{"formula": "monoclinic TiZrSe2Te2", "sg": "Pm", "case": "Se-site P (P_Se) (next to 2 Ti and 1 Zr), 1 of 8 replaced", "xc": "optB88-vdW", "mean density of states in a window of roughly ±0.4 eV centred on E_F [states/eV per atom]": 0.319}
{"formula": "monoclinic V2ZnO6", "sg": "C2", "case": "vanadium-site Mo (Mo_V), 1 of 8 replaced", "xc": "DFT-PBE", "ΔE_sub [eV]": 1.8}
{"formula": "cubic PbCs2GeCl6", "sg": "Fm-3m", "xc": "DFT-PBEsol", "remark": "doubtful", "mean clamped-ion dielectric constant": 5.018, "n_∞ (orientational average)": 2.240}
{"formula": "WSTe", "sg": "R3m", "case": "sheet, 1 layer", "xc": "PBE+D3(BJ)", "cleaving energy [J m⁻²]": 0.7}